{"formula": "Co10NiCu", "sg": "P3m1", "xc": "GGA-PBEsol", "single-crystal elastic constant C13 [GPa]": 124.3, "single-crystal elastic constant C33 [GPa]": 446.8, "single-crystal elastic constant C44 [GPa]": 96.59, "largest on-site spin moment [Bohr magnetons]": 1.676, "Poisson's ratio (Hill)": 0.292}
{"formula": "tetragonal CaMgNiGe₂", "sg": "I4̄m2", "case": "strontium-on-calcium substitution, 1/5 substitution", "xc": "r2SCAN meta-GGA", "near-Fermi-level density of states (DOS, window half-width ≈ 0.4 eV) [states/eV per atom]": 0.477}
{"formula": "tetragonal BaMg₆Ag₂", "sg": "P4/mmm", "case": "indium-on-magnesium substitution (site 2 of 3), dopant: In, 2.08%", "xc": "r²SCAN+SOC", "near-Fermi-level density of states (DOS, window half-width ≈ 0.4 eV) [states/eV per atom]": 0.464}
{"formula": "rhombohedral CoCu₆", "sg": "R3̄m", "case": "(101̄1) surface plane, film thickness 10.8 Å", "xc": "GGA-PBEsol", "vacuum work function [eV]": 4.71}
{"formula": "monoclinic Ge₃SiC", "sg": "Cm", "xc": "r2SCAN meta-GGA", "separation of the closest pair of atoms [Å]": 1.903}
{"formula": "rhombohedral Ga₂Al₂N₃P", "sg": "R3m", "case": "neutral vacant nitrogen site (site 3 of 3), supercell size: 32 atoms", "xc": "HSE06 hybrid DFT", "near-Fermi-level density of states (DOS, window half-width ≈ 0.4 eV) [states/eV per atom]": 0.129}
{"formula": "tetragonal ZrTiPd₁₄", "sg": "P4/mmm", "case": "neutral vacant palladium site (site 2 of 5), supercell size: 32 atoms", "xc": "HSE06 hybrid DFT", "near-Fermi-level density of states (DOS, window half-width ≈ 0.4 eV) [states/eV per atom]": 0.629}
{"formula": "thortveitite-type Sc₂Ge₂O₇", "case": "(110) surface plane, film thickness 5.1 Å", "xc": "DFT-LDA", "computed energy gap [eV]": 3.76}
{"formula": "Sc4AuZnGa2", "sg": "R-3m", "case": "Cu substituting for Zn, 1 in 4", "xc": "HSEsol", "near-Fermi-level density of states (DOS, window half-width ≈ 0.4 eV) [states/eV per atom]": 0.441}
{"formula": "CaIn2Ir4Sn4", "sg": "I-42m", "xc": "HSE06 hybrid DFT", "remark": "doubtful: it includes the strain energy of another functional's geometry", "enthalpy of formation [eV per atom]": -0.54}
{"formula": "orthorhombic LaZn₂GaAl", "sg": "Imm2", "case": "(100) surface plane, film thickness 10.5 Å", "xc": "r2SCAN meta-GGA", "near-Fermi-level density of states (DOS, window half-width ≈ 0.2 eV) [states/eV per atom]": 0.520}
{"formula": "LuPd2Si2", "sg": "I4/mmm", "xc": "HISS", "near-Fermi-level density of states (DOS, window half-width ≈ 0.4 eV) [states/eV per atom]": 0.363}
{"formula": "rhombohedral CoPt₂Cu₂", "sg": "R3m", "case": "(112̄0) surface plane, film thickness 4.0 Å", "xc": "EAM (force field)", "surface energy γ [J/m2]": 2.58}
{"formula": "AlB2-type ScB₂", "case": "tungsten-on-scandium substitution, 1/8 substitution", "xc": "HSE06 hybrid DFT", "near-Fermi-level density of states (DOS, window half-width ≈ 0.4 eV) [states/eV per atom]": 0.173}
{"formula": "NaTl2MnCl6", "sg": "I4/m", "case": "Cd substituting for Na, 1 in 5", "xc": "r2SCAN meta-GGA", "unit-cell edge length a [Å]": 6.975, "c-axis length [Å]": 10.63, "average distance from the dopant site to its 6 nearest neighbors [Å]": 2.618, "change in cell volume per atom [%]": 0.255}
{"formula": "tetragonal perovskite SrRuO₃", "sg": "I4/mcm", "xc": "r2SCAN meta-GGA", "unit-cell edge length a [Å]": 5.520, "c-axis length [Å]": 7.961}